DFT results

compound  case  theory  remark  E(most strongly bound state found) − E(separated reactants) [eV]  ΔE_rxn from the most strongly bound state found to the separated products [eV]
α-AlF₃ (11-20)  ligand transfer F* + SiCl2(CH3)2 → Cl* + SiFCl(CH3)2, which hands Cl to a top Al atom (originally bonded to 5 F), 1.39 nm² cell  RPBE//r²SCAN+rVV10  not checked against measurements  -0.39  0.36
F-terminated α-Al₂O₃(0001) (10.2 F/nm²)  ligand transfer F* + AlCl2(CH3) → Cl* + AlFCl(CH3), which hands Cl to a top Al atom (originally bonded to 2 O and 2 F), 1.37 nm² cell  RPBE//r²SCAN+rVV10  not checked against measurements; the starting site has a lower form  -0.74  0.77
ZnF2(110)  ligand transfer F* + AlCl(CH3)2 → CH3* + AlFCl(CH3), which hands CH3 to a top Zn atom (originally bonded to 5 F), 1.65 nm² cell  rev-vdW-DF2//r²SCAN+rVV10  not checked against measurements  -2.34  2.47